DFT results

Calculations on hcp zirconium with DFT-LDA yield a mean density of states in a window of roughly ±0.2 eV centred on E_F of 1.041 states/eV per atom.
Calculations on PtTiSiGe (Pmc21) (biaxial ε_∥ = +4.5%, (001) plane) with GGA-PBE yield an average volume per atom of 16.9 Å3/atom.
With CHGNet 0.3.0 (machine-learned potential), we obtain for Al2GaIn5N8 (Cm) (-3.6% biaxial strain parallel to (001), zero out-of-plane strain) a strain-induced change in total energy of 36.13 meV atom⁻¹ and an avg. in-plane stress (+ = tension) of -12.75 GPa.
Calculations on Ni2CuSn (Ama2) (+1.2% biaxial strain in the (001) plane) with PET-MAD-S 1.6 (machine-learned potential) yield a strain-induced change in total energy of 3.023 meV atom⁻¹ and an avg. in-plane stress (+ = tension) of 3.106 GPa.
Calculations on SnPd2Ge (Pmn21) (uniaxial strain ε = -3% along [100]) with PET-OMat-S (machine-learned potential) yield a strain-induced change in total energy of 2.044 meV atom⁻¹ and a uniaxial stress (+ tensile, − compressive) of -1.201 GPa.
Calculations on hafnium nitride bromide (Pmmn) (4 GPa) with PBE+D3(BJ) yield a maximum first-shell bond length around hafnium of 2.119 Å and a volume change of -8.417 %.
Calculations on Y3Si2I (P-3m1) with DFT-LDA (remark: doubtful: it includes the strain energy of another functional's geometry) yield a formation energy per atom of -0.95 eV atom⁻¹.
With GGA-PBEsol, we obtain for Ni6Pd (Immm) (biaxial ε_∥ = +1.6%, (010) plane) an average volume per atom of 11.2 Å3/atom.
Calculations on Rb2BaZnF6 (P4/mmm) with GGA-PBEsol yield a formation energy per atom of -2.81 eV atom⁻¹.
Calculations on AlCNi3 (Pm-3m) (biaxial ε_∥ = -1.5%, (001) plane) with GGA-PBE yield a computed band gap of 0.00 eV.
With revTPSS, we obtain for Al5PAs4 (R3m) (remark: doubtful: it includes the strain energy of another functional's geometry) a formation energy per atom of -0.48 eV atom⁻¹.
Calculations on Ge3C2Si (P63/mmc) with SevenNet-l3i5 (machine-learned potential) yield a formation energy per atom of 0.88 eV atom⁻¹.
Calculations on Ti2CaPbO6 (P4/mmm) with r2SCAN+rVV10 yield a formation energy per atom of -3.02 eV atom⁻¹.
Calculations on Mg4Se3Te (Cm) (biaxial ε_∥ = +1.5%, (001) plane) with PET-MAD-S 1.6 (machine-learned potential) yield an average volume per atom of 28.5 Å3/atom.
With PBEsol+D3, we obtain for Ga2TeSe (P-6m2) a bulk modulus B of 34 GPa.
Calculations on YSc2AlN4 (P2/m) (-4.5% uniaxial strain along [010], other dimensions held) with r²SCAN yield a computed band gap of 0.45 eV.
With GGA-PBE, we obtain for BiTi2LaO6 (R32) a crystal density of 7.210 g/cm³, an average nearest-neighbor distance ⟨d_NN⟩ of 2.103 Å, a unit cell dimension a of 5.709 Å, a cell parameter along the c axis of 13.21 Å and a ⟨d_NN⟩ (Ti site, 6-fold coordination) of 2.022 Å.
Calculations on LaSm (R-3m) with MACE-MPA-0 (machine-learned potential) yield a formation energy per atom of 0.00 eV atom⁻¹.
With PBE+D3(BJ), we obtain for indium monotelluride (P-6m2) (biaxial ε_∥ = -0.75%, (0001) plane) an average electron effective mass of 0.06 m0. Measurements on unstrained InTe (tetragonal, I4/mcm) find an electron mass of 0.09 m_e.
Calculations on YSc4GaN6 (Cm) (+0.5% biaxial strain in the (100) plane) with r²SCAN yield an average volume per atom of 11.9 Å3/atom.
Calculations on zinc-blende CdTe (F-43m) (at 2 GPa) with GGA-PBE yield a hole conductivity effective mass (directional harmonic mean) of 0.156 m0. Experimentally, CdTe (F-43m) at ambient pressure has a hole mass of 0.72 m_e.
With r²SCAN, we obtain for BiMg2 (P6/mmm) (remark: without LO-TO splitting) a top zone-centre optical mode of 252 1/cm.
With GGA-PBE, we obtain for WTaN2 (Imm2) a formation energy per atom of -0.64 eV atom⁻¹.
With GGA-PBE, we obtain for IrCoNi2Si4 (Pm) an average volume per atom of 12.8 Å3/atom.